Simulation summary

## K2Hg3Ge2S8 in C2
r2SCAN+rVV10 results
remark: without LO-TO splitting
highest-frequency Γ mode without LO–TO splitting: 417 1/cm